First-principles data

[r2SCAN meta-GGA] YMgO in Cmce: C_abs/V of a small sphere in water (400–700 nm) = 50 μm²/μm³, C_abs/V of a small sphere in water (700–1350 nm) = 2.0 μm²/μm³